Computed values

InGaZnO4 [P2/m], Ga on Zn's site next to a vacancy of O, with its cations ordered, on the O site with 3 In + 1 Zn neighbours at a mean 2.12 Å, net spin 1 μB at charge +2 and 0 μB at charge +1, in a metastable form at charge +1 by HSE06 hybrid DFT (remark: one charge is never the lowest (negative U); the pair isn't bound at some charges) => mass-weighted displacement ΔQ between the charge states (+2/+1) 7.65 amu^½ Å, largest displacement of an atom between the charge states (+2/+1) 0.84 Å